Compound; Symmetry; System; Method; Remark; E_form [eV/atom]
ZnMg3Se2S2; #35; 1/1 SL; GGA-PBEsol; -; -1.15
PdNiTl2Cs2Se4; #25; 1/1 SL; HSE; -; -0.71
CuFeSr2O4; #12; 2/2 SL; WC; "not the ground state; doubtful: it includes the strain energy of another functional's geometry"; -2.06
Ru3P2; #164; -; r²SCAN; -; -0.56
Cd2MgCaSr2Sb2As2; #8; -; r²SCAN; -; -0.93
ordered Hf0.5Zr0.5Ge; #11; 4/4 SL; vdW-DF3-opt1; doubtful: it includes the strain energy of another functional's geometry; -0.78
Sn2Ni3Cu3; #187; 1/1 SL; LAK; doubtful: it includes the strain energy of another functional's geometry; 0.05
Ba2Ga6SiGe; Amm2; 1 + 1 superlattice; PET-MAD-S 1.6 (machine-learned potential); -; -0.45
InNb2TiMg2; #38; 1/1 SL; GGA-PBEsol; -; 0.18
Cu2HgSbS4; #121; -; MS2; doubtful: it includes the strain energy of another functional's geometry; -0.11
RhMnAu2S4; #3; 1/1 SL; r²SCAN; doubtful: it includes the strain energy of another functional's geometry; -0.43
VCa2O3; #164; -; GGA-PBEsol; not the ground state; -2.54
magnesium zirconate (MgZrO3); #161; -; r²SCAN; -; -3.45
AgAuCu2Co2Sn2; Pmmm; 1 + 1 superlattice; OFR2; doubtful: it includes the strain energy of another functional's geometry; 0.14
Zn2Ti4ON; #38; 1/1 SL; r²SCAN; -; -1.34
AlCo4Mn2Ge; #123; 1/1 SL; r²SCAN; -; -0.35
Zn4SSeTe2; #82; -; PET-MAD-S 1.6+D3(BJ) (machine-learned potential); -; -0.74
LiCoIrSi; F-43m; 1 + 1 superlattice; r²SCAN; -; -0.54
TiHfI5Br; #38; 2/2 SL; DFT-LDA; doubtful: it includes the strain energy of another functional's geometry; -1.44
ZnNi2IrSc4; #166; -; r²SCAN; -; -0.65
CaHfSb2; R-3m; -; HSE; doubtful: it includes the strain energy of another functional's geometry; -0.86
B2 FeV; -; -; GGA-PBEsol; -; -0.17
Cd2BeSSe2; #44; -; optPBE-vdW; doubtful: it includes the strain energy of another functional's geometry; -0.68
TiCoGe; Pnma; -; PET-OMat-S (machine-learned potential); -; -0.62
CdZnSb2P2; #6; 1/1 SL; DFT-LDA; -; 0.22
AlMgZn2Y4; #123; 2/2 SL; r²SCAN; -; -0.36
NiPt2PdSiGe; #156; 4/4 SL; GGA-PBEsol; -; -0.51
Al2Zr6BC; #166; 2/2 SL; GGA-PBEsol; -; -0.48
SnHgBa2; #123; -; GGA-PBEsol; -; -0.60
Al2CuRu2; #107; -; rev-vdW-DF2; doubtful: it includes the strain energy of another functional's geometry; -0.33
GaHgNi; #131; -; GGA-PBEsol; -; -0.10
BaCaSi4; P6/mmm; 1 + 1 superlattice; r²SCAN; -; -0.36